Calculated properties

a free-standing (111) slab of monoclinic (P21/c) Hf₀.₅Zr₀.₅O₂ with 5 cation layers (Hf and Zr in alternate planes, with 4 × (O replaced by 2 F) on each face per 49 Å² cell) was studied in r2SCAN+rVV10 (remark: not checked against measurements), where its average cation Bader charge in cation layer 1 (counted from the surface with the higher vacuum level) equals 2.75 e, its average cation Bader charge in cation layer 2 (counted from the surface with the higher vacuum level) equals 2.67 e, its average cation Bader charge in cation layer 3 (counted from the surface with the higher vacuum level) equals 2.66 e, its average cation Bader charge in cation layer 4 (counted from the surface with the higher vacuum level) equals 2.66 e and its average cation Bader charge in cation layer 5 (counted from the surface with the higher vacuum level) equals 2.75 e.

a free-standing (-111) slab of monoclinic (P21/c) ZrO₂ with 8 cation layers (bare) was studied in r2SCAN+rVV10 (remark: not checked against measurements), where its mean Bader charge of the cations in cation layer 1, counted inward from the surface and averaged over the two faces equals 2.64 e, its mean Bader charge of the cations in cation layer 2, counted inward from the surface and averaged over the two faces equals 2.68 e, its mean Bader charge of the cations in cation layer 3, counted inward from the surface and averaged over the two faces equals 2.68 e and its mean Bader charge of the cations in cation layer 4, counted inward from the surface and averaged over the two faces equals 2.68 e.

a substrate-free HfO₂ film with a thickness of 6 cation layers, cut parallel to the (101) plane of the polar Pca21 crystal (polar axis c, bare) was studied in r2SCAN+rVV10 (remark: not checked against measurements; it may have no barrier to the lower form; only metastable), where its mean cation q_Bader (cation layer 1 from the +P face) equals 2.56 e, its mean cation q_Bader (cation layer 2 from the +P face) equals 2.64 e, its mean cation q_Bader (cation layer 3 from the +P face) equals 2.65 e, its mean cation q_Bader (cation layer 4 from the +P face) equals 2.66 e, its mean cation q_Bader (cation layer 5 from the +P face) equals 2.65 e and its mean cation q_Bader (cation layer 6 from the +P face) equals 2.59 e.